First-principles data

Formula  Space group  System  Theory  Remark  Result
Pd4Zn3Si  P4/mmm  -  PBEsol  -  magnetic moment 0.00 μB per atom
rhombohedral ScMg2SbO6  #148  -  r2SCAN  -  volume 11.4 Å³ per atom
hexagonal Cu3As(10-10)  #194  -  RPBE  on (10−10), next to As and Cu, at a higher saddle than the lowest, with the bond at 1.72 Å  transition-state energy for splitting O2 in RPBE 0.33 eV
orthorhombic AuCa3  #62  -  r2SCAN  -  density 4.00 g/cm³; energy above competing phases 1 meV/atom; cohesive energy 2.92 eV/atom; states at Fermi level 0.87 per eV per atom
rhombohedral Sn2Ga16In15P31  #160  ISPIN = 1  r2SCANh  -  density 4.51 g/cm³
triclinic Ti3Hf3C2N3  #1  -  r2SCAN  -  density 9.45 g/cm³; energy above competing phases 33 meV/atom; cohesive energy 7.21 eV/atom; states at Fermi level 0.31 per eV per atom
monoclinic Ag3Mg2O6As  #8  -  r2SCAN  -  formation energy -1.42 eV per atom
tetragonal Cd4Hg2Au2Pd3  #139  -  r2SCAN  -  density 12.88 g/cm³; energy above competing phases 38 meV/atom; cohesive energy 2.48 eV/atom; states at Fermi level 0.31 per eV per atom
NaHf2RuO7  Cmcm  -  r2SCAN  -  density 7.66 g/cm³; energy above competing phases 90 meV/atom; cohesive energy 6.26 eV/atom
monoclinic ZrAl2ZnN4  #7  -  HSE06  -  calculated band gap 4.13 eV
TaV2Si  P42/mmc  -  r2SCAN  -  volume 14.2 Å³ per atom
tetragonal ThBi2O4Te  #123  -  HSE06  -  calculated least direct gap 1.31 eV
orthorhombic Be4SeS3  #31  phosphorus atom occupying a sulfur lattice site  the study of a defect (r2SCAN, along one configuration coordinate)  -  room-temperature width of the acceptor's emission band 0.44 eV; defect's Huang-Rhys factor 7.0
tetragonal GaTlNaKF6(100)  #131  -  r2SCAN  -  surface energy 0.46 J/m²
Pd2Cu5Hg2  Cmmm  (010) surface  r2SCAN  -  surface energy 0.45 J/m²
TiInB  P-6m2  -  r2SCAN  -  magnetic moment 0.00 μB per atom
Mo2SiSe2S4  Cmm2  -  r2SCAN+rVV10  -  shear modulus 18 GPa; Young's modulus 46 GPa
orthorhombic LaSI  #61  -  HSE06  -  calculated least direct gap 3.16 eV
tetragonal HfBa2Se4  #138  -  r2SCAN  -  calculated band gap 0.99 eV
monoclinic Ta4GaInTe4  #12  -  r2SCAN  -  formation energy -0.38 eV per atom
tetragonal Cd4Te3S(102)  #121  -  r2SCAN  -  ionization energy 5.65 eV
cubic TiCu8Te4I4  #216  -  PBEsol  -  bulk modulus 56 GPa
Ru5Si  P-62m  -  r2SCAN  -  mean energy of a set of vacancies 1.39 eV
tetragonal WCrSr2O8  #82  -  r2SCAN  -  magnetic moment 0.00 μB per atom